DFT results

Q: What does rev-vdW-DF2 give for trigonal Sn2Si4C5Ge (space group P3m1, #156) ((0001) in-plane biaxial strain of +2%)?
A: The volume per atom is 14.5 Å^3/atom.

Task: estimate the DFT (PBE) result for rhombohedral LaLuAl2O6 (space group R32, #155).
Answer: electron band mass 1.83 m₀

Q: What does DFT (PBE) give for cubic HfNb3N4 (space group Pm-3m, #221)?
A: The electronic DOS in a window of about ±0.2 eV centered on the Fermi energy is 0.456 states/eV per atom.

Task: estimate the PET-OMat-S (machine-learned potential) result for SiSn (space group Fmmm) (remark: without LO-TO splitting).
Answer: highest-frequency Γ mode without LO–TO splitting 404 cm-1

Task: estimate the Buckingham (force field) result for rutile (titania) ((001) in-plane biaxial strain of -0.75%) (remark: without LO-TO splitting).
Answer: highest-frequency Γ mode without LO–TO splitting 892 cm-1
As measured, unstrained TiO2 (rutile, P42/mnm) has a highest zone-centre phonon of 826 cm⁻¹ (B2g, highest Raman-active mode).

Q: What does DFT (PBE) give for Ti2CoNi3Si6 (space group Amm2)?
A: The E_f is -0.41 eV atom⁻¹.

Q: What does DFT (PBEsol) give for rhombohedral Co7NiSi8 (space group R3, #146) ((0001) in-plane biaxial strain of -1.5%)?
A: The lattice constant a is 6.115 Å, the c-axis length is 15.43 Å, the crystallographic density Dx is 6.938 g/cm^3, the average nearest-neighbor distance is 2.284 Å, the minimum first-shell distance around Co is 2.272 Å and the distance from cobalt to the furthest atom in its first coordination sphere is 2.732 Å.

Q: What does DFT (PBE) give for orthorhombic HfTi2NbSi4 (space group Pmmm, #47) ((001) in-plane biaxial strain of -1.2%)?
A: The electronic DOS in a window of about ±0.2 eV centered on the Fermi energy is 0.578 states/eV per atom, the strain energy is 2.256 meV per atom and the average in-plane stress (σxx + σyy)/2 (tensile > 0) is -1.960 GPa.

Q: What does DFT (PBE) give for cubic YbTe (ytterbium monotelluride) (space group Fm-3m, #225)?
A: The crystallographic density Dx is 7.803 g/cm^3.

Q: What does DFT (PBE) give for NbC (space group P63/mmc) (on the lattice of NbN)?
A: The elastic stiffness coefficient c13 is 212.4 GPa, the elastic stiffness coefficient c33 is 612.0 GPa, the elastic stiffness coefficient c44 is 78.05 GPa, the Poisson's ratio (Hill) is 0.330, the longitudinal sound speed in the polycrystalline material is 8.111 km s⁻¹ and the aggregate shear-wave velocity VS is 4.086 km s⁻¹.
Experimentally, unstrained NbC (Fm-3m) has a Poisson's ratio of 0.227.

Q: What does DFT (PBEsol) give for rhombohedral HfNb2TaC4 (space group R3m, #160)?
A: The E_f is -0.76 eV atom⁻¹.

Task: estimate the DFT (PBE) result for a sheet of ordered AlTe0.5Se0.5.
Answer: computed Eg 1.70 eV